Calculated properties

Q: What does rev-vdW-DF2 give for an ordered monolayer of the phosphonic acid C6H7O3P (R-PO(OH)2 → RPO3H* + ½ H2, R = phenyl) on clean rhenium (0001) surface (molecular coverage 4.36 nm⁻², 2 per periodic cell) (remark: not checked against measurements)?
A: The average reaction energy per adsorbate (uncoated surface and gas as reference, negative = favourable) is -2.65 eV, the energy change per unit area on reaction of the gas with the uncoated surface (negative if energy is released) is -11.5 eV/nm² and the φ (uncoated substrate) is 5.28 eV.

Task: estimate the rev-vdW-DF2 result for an ordered monolayer of the phosphonic acid C12H27O3P (R-PO(OH)2 → RPO3H* + ½ H2, R = dodecyl) on clean RuAl(110) surface (molecular coverage 3.19 nm⁻², 2 per periodic cell) (remark: not checked against measurements; r2SCAN+rVV10's magnetism here may be an artefact).
Answer: average reaction energy per adsorbate (uncoated surface and gas as reference, negative = favourable) -2.91 eV, energy change per unit area on reaction of the gas with the uncoated surface (negative if energy is released) -9.3 eV/nm² and φ (uncoated substrate) 4.97 eV

Task: estimate the optB88-vdW on rev-vdW-DF2 geometries result for an ordered monolayer of the alkene C8H3F5 (Ge-H* + R-CH=CH2 → Ge-CH2CH2R*, R = pentafluorophenyl) on H-terminated Ge(100)-(2×1) (one H per dimer atom) (molecular coverage 3.13 nm⁻², 2 per periodic cell) (remark: not checked against measurements).
Answer: average reaction energy per adsorbate (uncoated surface and gas as reference, negative = favourable) -1.78 eV

Task: estimate the optB88-vdW on rev-vdW-DF2 geometries result for an ordered monolayer of the amine C6H7N (R-NH2 → RNH2*, R = phenyl) on clean gold (111) surface (molecular coverage 3.92 nm⁻², 2 per periodic cell) (remark: not checked against measurements; without the herringbone reconstruction; not every molecule is bonded to the surface).
Answer: average reaction energy per adsorbate (uncoated surface and gas as reference, negative = favourable) -1.07 eV

Task: estimate the rev-vdW-DF2 result for an ordered monolayer of the phosphonic acid C18H39O3P (R-PO(OH)2 → RPO3* + H2, R = octadecyl) on clean aluminum (111) surface (molecular coverage 4.84 nm⁻², 1 per periodic cell) (remark: not checked against measurements; a thicker slab binds a little more weakly; the molecules pull a cation off the surface, and may etch it).
Answer: average reaction energy per adsorbate (uncoated surface and gas as reference, negative = favourable) -5.25 eV and energy change per unit area on reaction of the gas with the uncoated surface (negative if energy is released) -25.4 eV/nm²

Q: What does r²SCAN+rVV10 on rev-vdW-DF2 geometries give for an ordered monolayer of the alkyne C10H18 (R-C≡CH → RCC* + ½ H2, R = octyl) on clean tantalum (110) surface (molecular coverage 4.35 nm⁻², 1 per periodic cell) (remark: not checked against measurements)?
A: The average reaction energy per adsorbate (uncoated surface and gas as reference, negative = favourable) is -4.98 eV and the φ (uncoated substrate) is 5.01 eV.

Q: What does rev-vdW-DF2 give for an ordered monolayer of the carboxylic acid C3H6O2 (R-COOH → RCOO* + H*, R = ethyl, H* on a surface anion) on uncoated rutile-phase TiO<sub>2</sub>(110) (molecular coverage 2.61 nm⁻², 1 per periodic cell) (remark: not checked against measurements; sensitive to the slab's thickness)?
A: The average reaction energy per adsorbate (uncoated surface and gas as reference, negative = favourable) is -1.83 eV and the energy change per unit area on reaction of the gas with the uncoated surface (negative if energy is released) is -4.8 eV/nm².

Task: estimate the r²SCAN+rVV10 on rev-vdW-DF2 geometries result for an ordered monolayer of the carboxylic acid C12H24O2 (R-COOH → RCOO* + H*, R = undecyl, H* on a surface anion) on bare wurtzite ZnO(10-10) (2.98 molecules per nm², 1 per cell) (remark: not checked against measurements).
Answer: average reaction energy per adsorbate (uncoated surface and gas as reference, negative = favourable) -3.34 eV

Q: What does rev-vdW-DF2 give for an ordered monolayer of the alcohol C8H18O (R-OH → RO* + ½ H2, R = octyl) on clean NiAl(110) surface (molecular coverage 4.33 nm⁻², 1 per periodic cell) (remark: not checked against measurements)?
A: The average reaction energy per adsorbate (uncoated surface and gas as reference, negative = favourable) is -1.56 eV, the energy change per unit area on reaction of the gas with the uncoated surface (negative if energy is released) is -6.8 eV/nm² and the φ (uncoated substrate) is 4.91 eV.

Task: estimate the optB88-vdW on rev-vdW-DF2 geometries result for an ordered monolayer of the alcohol C4H10O (R-OH → RO* + ½ H2, R = butyl) on clean iridium (111) surface (molecular coverage 4.49 nm⁻², 2 per periodic cell) (remark: not checked against measurements; a thicker slab probably binds a little more strongly).
Answer: average reaction energy per adsorbate (uncoated surface and gas as reference, negative = favourable) -0.42 eV

Q: What does optB88-vdW on rev-vdW-DF2 geometries give for an ordered monolayer of the carboxylic acid C7HF5O2 (R-COOH → RCOO* + H*, R = pentafluorophenyl, H* on a surface anion) on bare Cu2O(111) (3.23 molecules per nm², 2 per cell) (remark: not checked against measurements; a non-stoichiometric surface may be more stable; includes a rearrangement of the surface)?
A: The average reaction energy per adsorbate (uncoated surface and gas as reference, negative = favourable) is -2.30 eV.

Q: What does r²SCAN+rVV10 on rev-vdW-DF2 geometries give for an ordered monolayer of the phosphonic acid C12H24F3O3P (R-PO(OH)2 → RPO3H* + ½ H2, R = 12,12,12-trifluorododecyl) on clean silver (111) surface (molecular coverage 3.47 nm⁻², 1 per periodic cell) (remark: not checked against measurements)?
A: The average reaction energy per adsorbate (uncoated surface and gas as reference, negative = favourable) is -2.31 eV and the φ (uncoated substrate) is 4.56 eV.

Task: estimate the optB88-vdW on rev-vdW-DF2 geometries result for an ordered monolayer of the thiol C8H18S (R-SH → RS* + H*, R = octyl, H* on a surface anion) on bare monoclinic ZrO2(001) (2.48 molecules per nm², 2 per cell) (remark: not checked against measurements; the surface may rebuild to a lower form; includes a rearrangement of the surface).
Answer: average reaction energy per adsorbate (uncoated surface and gas as reference, negative = favourable) -2.26 eV

Q: What does rev-vdW-DF2 give for an ordered monolayer of the phosphonic acid C8H19O3P (R-PO(OH)2 → RPO3H* + ½ H2, R = octyl) on bare Ni(111) (3.21 molecules per nm², 1 per cell) (remark: not checked against measurements)?
A: The average reaction energy per adsorbate (uncoated surface and gas as reference, negative = favourable) is -2.02 eV, the energy change per unit area on reaction of the gas with the uncoated surface (negative if energy is released) is -6.5 eV/nm² and the φ (uncoated substrate) is 5.38 eV.

Task: estimate the rev-vdW-DF2 result for an ordered monolayer of the alkyne C10H18 (R-C≡CH → RCC* + ½ H2, R = octyl) on clean platinum (111) surface (molecular coverage 4.28 nm⁻², 2 per periodic cell) (remark: not checked against measurements).
Answer: average reaction energy per adsorbate (uncoated surface and gas as reference, negative = favourable) -1.80 eV, energy change per unit area on reaction of the gas with the uncoated surface (negative if energy is released) -7.7 eV/nm² and φ (uncoated substrate) 5.99 eV

Q: What does BEEF-vdW on rev-vdW-DF2 geometries give for an ordered monolayer of the phosphonic acid C18H39O3P (R-PO(OH)2 → RPO3H* + ½ H2, R = octadecyl) on bare Mo<sub>2</sub>N(001) in its β phase (molecular coverage 3.69 nm⁻², 2 per periodic cell) (remark: not checked against measurements; r2SCAN+rVV10's magnetism here may be an artefact; the uncoated surface has a lower, rebuilt form; protons moved, so the layer isn't quite the equation's product)?
A: The average reaction energy per adsorbate (uncoated surface and gas as reference, negative = favourable) is -3.88 eV.

Q: What does r²SCAN+rVV10 on rev-vdW-DF2 geometries give for an ordered monolayer of the thiol C12H23F3S (R-SH → RS* + H*, R = 12,12,12-trifluorododecyl, H* on a surface anion) on bare rutile SnO2(110) (3.11 molecules per nm², 2 per cell) (remark: not checked against measurements; sensitive to the slab's thickness)?
A: The average reaction energy per adsorbate (uncoated surface and gas as reference, negative = favourable) is -3.04 eV.

Task: estimate the rev-vdW-DF2 result for an ordered monolayer of the carboxylic acid C13H26O2 (R-COOH → RCOO* + ½ H2, R = dodecyl) on clean ZrN(100) surface (molecular coverage 3.18 nm⁻², 1 per periodic cell) (remark: not checked against measurements).
Answer: average reaction energy per adsorbate (uncoated surface and gas as reference, negative = favourable) -3.78 eV, energy change per unit area on reaction of the gas with the uncoated surface (negative if energy is released) -12.0 eV/nm² and φ (uncoated substrate) 2.73 eV

Task: estimate the BEEF-vdW on rev-vdW-DF2 geometries result for an ordered monolayer of the thiol C6H6S (R-SH → RS* + ½ H2, R = phenyl) on bare tetragonal W2N(001), of the β-Mo2N type (3.64 molecules per nm², 2 per cell) (remark: not checked against measurements; the uncoated surface has a lower, rebuilt form; a ring has leant over, and binds through its carbons).
Answer: average reaction energy per adsorbate (uncoated surface and gas as reference, negative = favourable) -1.97 eV

Task: estimate the BEEF-vdW on rev-vdW-DF2 geometries result for an ordered monolayer of the sulfonic acid C10H5F17O3S (R-SO3H → RSO3* + H*, R = 1H,1H,2H,2H-perfluorodecyl, H* on a surface anion) on bare (1-102) surface of α-Al<sub>2</sub>O<sub>3</sub> (molecular coverage 3.08 nm⁻², 3 per periodic cell) (remark: not checked against measurements).
Answer: average reaction energy per adsorbate (uncoated surface and gas as reference, negative = favourable) -3.79 eV

Task: estimate the r²SCAN+rVV10 on rev-vdW-DF2 geometries result for an ordered monolayer of the phosphonic acid C12H24F3O3P (R-PO(OH)2 → RPO3H* + H*, R = 12,12,12-trifluorododecyl, H* on a surface anion) on clean GaN(10-10) surface (molecular coverage 2.43 nm⁻², 2 per periodic cell) (remark: not checked against measurements; protons moved, so the layer isn't quite the equation's product).
Answer: average reaction energy per adsorbate (uncoated surface and gas as reference, negative = favourable) -6.40 eV

Q: What does BEEF-vdW on rev-vdW-DF2 geometries give for an ordered monolayer of the amine C12H27N (R-NH2 → RNH2*, R = dodecyl) on uncovered (0001) surface of the hexagonal phase of La<sub>2</sub>O<sub>3</sub> (molecular coverage 3.74 nm⁻², 2 per periodic cell) (remark: not checked against measurements)?
A: The average reaction energy per adsorbate (uncoated surface and gas as reference, negative = favourable) is -1.18 eV.

Task: estimate the BEEF-vdW on rev-vdW-DF2 geometries result for an ordered monolayer of the alkyne C12H5F17 (Si-H* + R-C≡CH → Si-CH=CHR*, R = 1H,1H,2H,2H-perfluorodecyl) on Si(110), with one H on each top Si atom (3.19 molecules per nm², 2 per cell) (remark: not checked against measurements).
Answer: average reaction energy per adsorbate (uncoated surface and gas as reference, negative = favourable) -2.68 eV

Q: What does r²SCAN+rVV10 on rev-vdW-DF2 geometries give for an ordered monolayer of the amine C8H19N (R-NH2 → RNH2*, R = octyl) on bare WC(0001), ending in W (4.55 molecules per nm², 1 per cell) (remark: not checked against measurements)?
A: The average reaction energy per adsorbate (uncoated surface and gas as reference, negative = favourable) is -1.77 eV and the φ (uncoated substrate) is 5.15 eV.